Relaxed structures from a DFT study of the reaction MoOCl4* → MoCl4* + O* on Si-terminated Mo3Si(110) precovered with 7.4 Cl per nm²

They can include metastable forms and reference structures, such as a clean host or a free molecule. Learned potentials proposed many of the starting structures, and made any amorphous part.

A slab (Cl10Mo48Si24), relaxed in rev-vdW-DF2 with the first 32 atoms held:
82
Lattice="11.9807 0 0 -3.9936 11.2955 0 0 0 25" pbc="T T F"
Si 5.99 0 6
Si 9.984 1.412 6
Si 1.997 2.824 6
Si 5.99 4.236 6
Si -1.997 5.648 6
Si 1.997 7.06 6
Si 5.99 8.472 6
Si -1.997 9.884 6
Mo 0.499 0.706 6.865
Mo 3.494 0.706 6.865
Mo -0.499 3.53 6.865
Mo 8.486 3.53 6.865
Mo 4.493 6.354 6.865
Mo 7.488 6.354 6.865
Mo 0.499 9.178 6.865
Mo 3.494 9.178 6.865
Mo 7.987 0.706 7.729
Mo 5.99 2.118 7.729
Mo 3.994 3.53 7.729
Mo 1.997 4.942 7.729
Mo 0 6.354 7.729
Mo -1.997 7.766 7.729
Mo 7.987 9.178 7.729
Mo 5.99 10.589 7.729
Mo 1.498 2.118 8.594
Mo 10.483 2.118 8.594
Mo 6.489 4.942 8.594
Mo 9.485 4.942 8.594
Mo 2.496 7.766 8.594
Mo 5.491 7.766 8.594
Mo -1.498 10.589 8.594
Mo 1.498 10.589 8.594
Si 4.025 1.382 9.419
Si 7.971 2.798 9.428
Si 0.01 4.251 9.423
Si 3.977 5.631 9.419
Si 7.986 7.077 9.416
Si -0.005 8.478 9.425
Si 7.978 11.292 9.427
Si 3.997 9.889 9.486
Mo 5.443 3.419 10.329
Mo 2.542 3.577 10.307
Mo 1.453 6.3 10.338
Mo -1.458 6.445 10.293
Mo -2.557 9.104 10.332
Mo 9.435 0.639 10.405
Mo 6.533 9.269 10.395
Mo 6.607 0.744 10.477
Mo 5.969 6.323 11.015
Mo 1.986 0.71 11.144
Mo 0.011 2.13 11.099
Mo 9.996 3.568 11.081
Mo 7.99 4.947 11.108
Mo 1.982 9.143 11.141
Mo -0.022 10.561 11.087
Mo 3.943 7.741 11.158
Mo 4.273 1.929 12.029
Mo 0.45 4.888 12.046
Mo 3.499 5.046 12.031
Mo 8.395 7.574 12.055
Mo -0.391 7.872 12.091
Mo 7.592 10.772 12.119
Mo 7.655 2.404 12.186
Mo 4.632 10.458 12.286
Si 5.964 4.308 12.627
Si -1.913 5.722 12.663
Si 5.936 8.22 12.67
Si -2.052 9.865 12.712
Si 10.084 1.707 12.818
Si 1.99 2.887 12.807
Si 1.832 11.259 12.756
Si 1.945 7.004 12.891
Cl 6.303 10.47 14.202
Cl 4.529 1.097 14.359
Cl 4.813 4.824 14.377
Cl 7.206 7.523 14.363
Cl -0.972 8.997 14.445
Cl 3.08 10.489 14.359
Cl 7.428 2.553 14.526
Cl 10.567 2.189 14.797
Cl 1.756 2.887 14.895
Cl 2.248 7.237 14.97
